DFT results

[DFT (r2SCAN)] TiSn2O6 (P-421m): rigidity modulus = 103 GPa, Young's modulus E = 266 GPa
[DFT (r2SCAN)] Zr2Co2In (P4/mbm): rigidity modulus = 61 GPa, Young's modulus E = 157 GPa
[DFT (r2SCAN)] Nb3Co (Pm-3n): rigidity modulus = 82 GPa, Young's modulus E = 214 GPa
[DFT (r2SCAN)] Nd3SbTe2 (Immm): rigidity modulus = 30 GPa, Young's modulus E = 77 GPa
[r²SCAN+rVV10] La3AgSiS7 (P63): rigidity modulus = 36 GPa, Young's modulus E = 91 GPa
[DFT (PBEsol)] SrNi2Cd (Pmma): rigidity modulus = 32 GPa, Young's modulus E = 82 GPa
[DFT (r2SCAN)] SrCa2P2 (P-3m1): rigidity modulus = 25 GPa, Young's modulus E = 63 GPa
[DFT (r2SCAN)] Ta3Co (Pm-3n): rigidity modulus = 107 GPa, Young's modulus E = 274 GPa
[DFT (r2SCAN)] W24Mo7Sb (Fm-3m): rigidity modulus = 148 GPa, Young's modulus E = 383 GPa
[DFT (r2SCAN)] NaSr2Si3O8(OH) (P-1): rigidity modulus = 40 GPa, Young's modulus E = 102 GPa
[DFT (r2SCAN)] BaSrGdBiO6 (P-1): rigidity modulus = 62 GPa, Young's modulus E = 160 GPa
[DFT (r2SCAN)] YCrB4 (Pbam): rigidity modulus = 211 GPa, Young's modulus E = 471 GPa
[DFT (r2SCAN)] Hf5TaC4 (C2/m): rigidity modulus = 73 GPa, Young's modulus E = 196 GPa
[DFT (r2SCAN)] Heusler Co2MnSi: rigidity modulus = 129 GPa, Young's modulus E = 328 GPa
[r²SCAN+rVV10] Sb4S3 (R-3m): rigidity modulus = 20 GPa, Young's modulus E = 51 GPa
[DFT (r2SCAN)] NaCu2Al3 (P6/mmm): rigidity modulus = 50 GPa, Young's modulus E = 122 GPa
[DFT (r2SCAN)] LaRh2Sn4 (Pnma): rigidity modulus = 47 GPa, Young's modulus E = 122 GPa
[DFT (r2SCAN)] HoNiAl4 (Cmcm): rigidity modulus = 67 GPa, Young's modulus E = 165 GPa
[r²SCAN+U+rVV10] In2MoO6 (P42/mnm): rigidity modulus = 73 GPa, Young's modulus E = 194 GPa
[r²SCAN+rVV10] Hg3Te2S (Imm2): rigidity modulus = 13 GPa, Young's modulus E = 36 GPa
[DFT (r2SCAN)] Ca5Al2Si3O14 (C2/c): rigidity modulus = 102 GPa, Young's modulus E = 256 GPa
[DFT (r2SCAN)] SrMg2Cd9 (I41/amd): rigidity modulus = 25 GPa, Young's modulus E = 65 GPa
[DFT (r2SCAN)] Ti4VSiSb2 (I4/mcm): rigidity modulus = 74 GPa, Young's modulus E = 186 GPa
[r²SCAN+rVV10] KPt6TlB2 (P6/mmm): rigidity modulus = 42 GPa, Young's modulus E = 117 GPa